Simulation summary

compound, symmetry, functional, absorption threshold for vertical transitions at α = 1 μm⁻¹ [eV], calculated absorption onset relative to the band gap [eV], absorption threshold for vertical transitions at α = 10 μm⁻¹ [eV], α_dir(589 nm) [per μm], limiting efficiency of a 0.5-micrometre-thick solar cell based on the direct absorption spectrum [%]
green phase BaY2CuO5, -, r²SCAN shifted to the HSE06 gap, 3.79, 0.01, 3.83, 0.00, 0.3
BaNbO2N, P4mm, r²SCAN shifted to the HSE06 gap, 3.61, 0.87, 4.54, 0.00, 0.6
Na4Ge2S5, P-1, r²SCAN shifted to the HSE06 gap, 3.44, 0.12, 3.69, 0.00, 1.4
Ca3In2(SeO3)6, R-3c, r²SCAN shifted to the HSE06 gap, 5.34, 0.07, 6.16, 0.00, 0.0
PbCdIn2Cl6, P4mm, r²SCAN+rVV10 shifted to the HSE06 gap, 4.17, 0.49, 4.36, 0.00, 0.0
C16H22O2, P-1, r²SCAN+rVV10 shifted to the HSE06 gap, 5.16, 0.00, 5.30, 0.00, 0.0
K3Y2BiO6, C2/m, r²SCAN shifted to the HSE06 gap + spin-orbit coupling, 3.87, 0.03, 3.87, 0.00, 0.1
YAg(SO4)2, P21/m, r²SCAN shifted to the HSE06 gap, 5.98, 0.93, 8.11, 0.00, 0.0